## BiGa₂S₄ in P4/nnc
r2SCAN results
theoretical band gap E_g: 2.89 eV

## Ba4CaCu2O6(CO3) in Cmm2
r2SCAN+U+rVV10 results
theoretical minimum direct band gap: 1.10 eV

## hafnon (hafnium silicate)
HSE06 results
theoretical band gap E_g: 7.31 eV
experiment: HfSiO4 (amorphous): band gap = 6.0 eV

## ilmenite-type MgGeO3 in R-3
HSE06+D3 results
E_f: -2.31 eV/atom
experiment: MgGeO3 (phase not stated): formation enthalpy = -1208.3 kJ/mol (298 K)

## ClCs₃S in Pnma
r2SCAN results
E_f: -1.61 eV/atom

## Y3SiS2 in Immm
r2SCAN, from the Fermi surface results
average plasma frequency: 4.06 eV

## Al₂O₅Pb in Cmcm
r2SCANh results
theoretical band gap E_g: 2.90 eV

## zeta-phase C₃Ta₄
r2SCAN results
E_f: -0.71 eV/atom

## As₃In₅S₃ in Pmm2
r2SCAN+rVV10 results
magnetic moment: 0.00 μB per atom

## Hf₃O₁₃Pb₄Te (202̄5) in R3m
r2SCAN results
surface energy per unit area: 1.03 J m⁻²

## lutetium tantalate in P2/c
HSE06 results
E_f: -3.35 eV/atom

## GaSrZn (112̄4) in P6₃/mmc
r2SCAN results
surface energy per unit area: 0.77 J m⁻²

## CrSe₄TiV in Cm
r2SCAN results
maximum local magnetic moment: 2.83 Bohr magnetons
magnetisation μ_0M: 0.00 T
min(E_non-FM) − E_FM: -21 meV per magnetic atom

## Al₆PtTh in P4/mmm
r2SCAN results
calculated density: 6.43 g/cm^3
E_compound − E_competing phases: 17 meV per atom
cohesive energy per atom: 4.74 eV/atom
total density of states (TDOS) at E_F: 0.25 per eV per atom

## As₂Gd₂Ni in P6₃/mmc
r2SCAN results
E_f: -1.37 eV/atom

## ClSbSr₂ (001) in I4₁/amd
r2SCAN results
surface energy per unit area: 0.31 J m⁻²

## O₁₄Pb₅Ti₅ in P1
r2SCAN+U results
modulus of elasticity in shear: 33 GPa
Young's modulus: 83 GPa

## Mo₇Ti in P4/mmm
r2SCAN results
magnetic moment: 0.00 μB per atom

## InS₆Y₃ in R3
derived from AMSET without the carriers' screening of phonons (r2SCAN's bands fitted to HSE06's, with spin-orbit coupling), and from the phonons' Boltzmann equation (r2SCAN) results
maximum n-type thermoelectric figure of merit at 600 K (κ_L scaled from 300 K): 0.202

## Cl₄RbTl in I4₁/a
HSE06 results
theoretical minimum direct band gap: 3.78 eV

## BV₂ (111) in I4/m
r2SCAN results
surface energy per unit area: 3.66 J m⁻²

## O₈SiTi₃ in P4̄3m
r2SCAN results
modulus of elasticity in shear: 73 GPa
Young's modulus: 200 GPa

## CsCl-type PdYb (111)
r2SCAN results
surface energy per unit area: 1.11 J m⁻²

## Bi₄Cl₂O₅ in P2₁/c
r2SCAN+rVV10 results
cell volume per atom: 21.0 Å³ per atom